First-principles data

r2SCAN+D3(BJ) gives Sc2AsPSe8 [#1] (remark: doubtful) a conduction-band effective mass of 0.76 mₑ.

DFT-PBEsol predicts that Cs2RbTlF4 [#10] has a conduction-band effective mass of 0.61 mₑ.

DFT-HSE06 predicts that RbKCa2Sb2 [#99] (remark: doubtful) has a conduction-band effective mass of 0.24 mₑ.

DFT-r2SCAN predicts that BaCa4Te5 [#12] (remark: doubtful) has a conduction-band effective mass of 0.38 mₑ.

optB88-vdW gives Sr4GeSI2 [#10] (remark: doubtful: the gap is so narrow that the bands may be inverted) a conduction-band effective mass of 0.14 mₑ.

DFT-r2SCAN gives MgTlInSnS4 [#23] a conduction-band effective mass of 0.32 mₑ.

PBEsol+D4+SOC gives GaB2NP2 [#156] (remark: doubtful) a conduction-band effective mass of 0.24 mₑ.

DFT-PBEsol gives Ba5Sb2OTe [#123] a conduction-band effective mass of 0.19 mₑ.